Simulation summary

Task: estimate the DFT (PBEsol) result for TiZrAg intermetallic (space group No. 107).
Answer: K_0 118 GPa

Task: estimate the MACE-MPA-0 (machine-learned potential) result for C7 Ge3 Si4 (space group No. 160).
Answer: K_0 190 GPa

Q: What does MACE-MPA-0 (machine-learned potential) give for rubidium yttrium scandium sulfide (Rb2YScS4) (space group No. 10)?
A: The K_0 is 42 GPa.

Task: estimate the SevenNet-l3i5 (machine-learned potential) result for Al3 Hg3 O2 S1 Sb3 (space group No. 8).
Answer: K_0 40 GPa

Task: estimate the PET-OMAD-S (machine-learned potential) result for Al4PAs3 (space group P-4m2).
Answer: K_0 71 GPa

Q: What does PET-MAD-S 1.6 (machine-learned potential) give for Al5P2Sb3 (space group I-4m2)?
A: The K_0 is 60 GPa.

Q: What does HSE06 hybrid DFT give for iridium gallium germanide (IrGaGe) (space group No. 216)?
A: The K_0 is 153 GPa.

Task: estimate the DFT (PBEsol) result for Ac1 B1 Li2 S1 Se3 (space group No. 8).
Answer: K_0 58 GPa

Q: What does DFT (PBEsol) give for silver platinum silicide (AgPt2Si) (space group No. 12)?
A: The K_0 is 166 GPa.

Task: estimate the DFT (PBEsol) result for potassium lithium cadmium sulfide (KLiCdS2) (space group No. 13).
Answer: K_0 15 GPa

Q: What does rVV10 give for Bi1 Ge2 S5 Sb1 (space group No. 160)?
A: The K_0 is 37 GPa.

Task: estimate the MACE-MPA-0+D3(BJ) (machine-learned potential) result for NaSbO2 (sodium antimonite) (space group No. 15) (remark: doubtful: it relaxed to a cell whose proportions differ from the given one's by over 8%).
Answer: K_0 50 GPa

Task: estimate the DFT (PBEsol) result for scandium lanthanum bismuth oxide (Sc4La3BiO12) (space group No. 1).
Answer: K_0 131 GPa

Q: What does DFT (PBEsol) give for hafnium zirconium nitride (HfZr5N6) (space group No. 123)?
A: The K_0 is 272 GPa.

Task: estimate the HSE06 hybrid DFT result for YScAl4 (space group F-43m).
Answer: K_0 88 GPa

Q: What does PET-OMat-S (machine-learned potential) give for C1 N1 Ta1 Ti3 (space group No. 8)?
A: The K_0 is 165 GPa.